[HSE06] Sb4Se3Te3 in C2/m, (010) surface, 8.3 Å film: computed smallest direct gap = 1.441 eV
[WC] tetragonal LaVO4 in I41/amd, no. 141, (100) face, 3.8 Å film: computed smallest direct gap = 3.562 eV